Task: estimate the r2SCAN+D3(BJ) result for a sheet of La2GeBr2 (space group R-3m) (1 layer).
Answer: calculated smallest direct gap 0.715 eV

Task: estimate the GGA-PBEsol result for monoclinic Cd<sub>2</sub>ZnS<sub>3</sub>(100) (space group C2) (6.0-Å-thick slab).
Answer: calculated smallest direct gap 1.925 eV

Q: What does PBEsol+D3 give for a neutral Sb vacancy (site 1 of 2) in GaAl3Sb2As2 (space group Pm) (32-atom cell) (remark: doubtful: the moment doesn't fit the electron count, so bands are partly filled on this k-mesh)?
A: The total spin moment per cell is 0.859 μ_B and the highest spin moment of any atom is 0.129 μ_B.

Task: estimate the MS2 result for a 2D sheet of PtPdSe<sub>2</sub>Te<sub>2</sub> (remark: doubtful).
Answer: ionization potential 5.3 eV

Task: estimate the SevenNet-0+D3(BJ) (machine-learned potential) result for orthorhombic ordered Ba<sub>0.5</sub>Sr<sub>0.5</sub>Hf<sub>0.5</sub>Ti<sub>0.5</sub>O<sub>3</sub> (space group Pmmm).
Answer: elastic Debye temperature θ<sub>D</sub> 530.9 K

Q: What does LAK give for tetragonal ordered ZrGe<sub>0.5</sub>Si<sub>0.5</sub>O<sub>4</sub> (space group I-4) (remark: doubtful: it includes the strain energy of another functional's geometry)?
A: The formation energy per atom is -3.1 eV atom⁻¹.

Task: estimate the GGA-PBEsol result for a neutral vacancy on the C sublattice (VC) (site 1 of 6) in trigonal ordered Sn<sub>0.5</sub>Si<sub>0.5</sub>C (space group P3m1) (36-site supercell).
Answer: average outward displacement of the defect's nearest neighbors 0.015 Å and displacement d<sub>max</sub> of the most displaced host atom 0.417 Å

Q: What does GGA-PBEsol give for monoclinic NiNbO<sub>4</sub>(001) (space group P2/c) (7.5-Å-thick slab)?
A: The E<sub>surf</sub> is 1.2 J m⁻².

Q: What does GGA-PBEsol give for the (110) surface plane of elpasolite (dipotassium sodium hexafluoroaluminate) (8.6-Å-thick slab)?
A: The ionization potential is 7.5 eV.

Q: What does DFT-LDA give for rhombohedral ordered KCl<sub>0.5</sub>Br<sub>0.5</sub>(11-20) (space group R-3m) (4.4-Å-thick slab)?
A: The mean nearest-neighbour distance is 2.945 Å, the film thickness (nucleus to nucleus) is 2.391 Å and the minimum distance between any two atoms is 2.904 Å.

Task: estimate the r2SCAN+D3(BJ) result for monoclinic TaZrS<sub>4</sub> (space group P2/m).
Answer: lattice parameter a 5.873 Å, lattice parameter b 3.492 Å and c 6.091 Å

Q: What does HSEsol give for antifluorite potassium sulfide(111) (17.2-Å-thick slab)?
A: The calculated smallest direct gap is 3.046 eV.

Q: What does optB88-vdW give for the neutral H interstitial (H<sub>i</sub>) in trigonal ordered TaWSe<sub>2.5</sub>Te<sub>1.5</sub> (space group P3m1) (36-site supercell) (remark: doubtful)?
A: The D(E) averaged from about 0.4 eV below to about 0.4 eV above E<sub>F</sub> is 0.358 states/eV per atom.

Task: estimate the GGA-PBE result for W substituting for Hf in HfZrN2 (space group Pmma) (12.5% W).
Answer: D(E) averaged from about 0.4 eV below to about 0.4 eV above E<sub>F</sub> 0.281 states/eV per atom

Task: estimate the GGA-PBE result for Ag2CS3 (space group Cmc21).
Answer: incompressibility 26 GPa

Task: estimate the GGA-PBEsol result for rhombohedral Ni<sub>3</sub>PtAs<sub>8</sub> (space group R-3).
Answer: ρ 8.340 g/cc, mean nearest-neighbour distance 2.378 Å, lattice parameter a 8.181 Å, c 10.00 Å, average distance from Pt to its 6 nearest neighbors 2.480 Å and average distance from Ni to its 6 nearest neighbors 2.378 Å

Task: estimate the GGA-PBE result for GeSi7 (space group P-4m2) (under -3% of biaxial strain in the (001) plane).
Answer: lattice parameter a 3.780 Å and c 11.21 Å

Task: estimate the HSE result for monoclinic Zn<sub>6</sub>S<sub>5</sub>Se (space group Cm).
Answer: calculated widest band gap in the vicinity of the Fermi level 2.876 eV and calculated ε(lowest unoccupied) − ε(highest occupied) 2.876 eV

Q: What does GGA-PBE give for cubic ordered LiZnAs<sub>0.75</sub>P<sub>0.25</sub> (space group P-43m)?
A: The longitudinal wave velocity of the polycrystalline aggregate is 5.093 km/s, the aggregate shear-wave velocity V<sub>S</sub> is 3.128 km/s and the elastic Debye temperature θ<sub>D</sub> is 397.8 K.

Q: What does MS2 give for monoclinic In<sub>4</sub>Al<sub>2</sub>N<sub>4</sub>AsP (space group Cm) (remark: doubtful: it includes the strain energy of another functional's geometry)?
A: The ΔE<sub>mix</sub> vs. Cm In<sub>2</sub>AlN<sub>2</sub>P and Cm In<sub>2</sub>AlN<sub>2</sub>As is 3.825 meV/atom.

Q: What does GGA-PBEsol give for trigonal GaAl<sub>5</sub>N<sub>6</sub> (space group P31m)?
A: The ε<sub>s</sub> is 9.

Q: What does GGA-PBEsol give for orthorhombic ordered Mg<sub>0.5</sub>Zn<sub>0.5</sub>(100) (space group Pmmn) (4.7-Å-thick slab)?
A: The E<sub>surf</sub> is 1.1 J m⁻².

Q: What does PBE+D3 give for cubic perovskite MgRbF3 (space group Pm-3m)?
A: The incompressibility is 65 GPa.

Task: estimate the PBEsol+U result for cubic CsRbKCrF<sub>6</sub> (space group F-43m).
Answer: incompressibility 41 GPa